First-principles data

Crystal  Space group  Functional  Volume [Å^3/atom]
NiCuGa<sub>2</sub>  No. 62  r2SCAN  13.0
CsRbSnCl<sub>6</sub>  No. 149  r2SCAN+rVV10  37.2
RbTlSiSe<sub>3</sub>  No. 12  r2SCAN+rVV10  30.7
Ba2PrPaO6  P21/c  r2SCAN  17.7
TiCoNiIr  No. 47  r2SCAN  12.6
LiErGe  No. 189  r2SCAN  19.7
BaAu4  C2/m  r2SCAN  24.5
Na<sub>3</sub>MnCr<sub>2</sub>Se<sub>6</sub>  No. 12  r2SCAN  21.0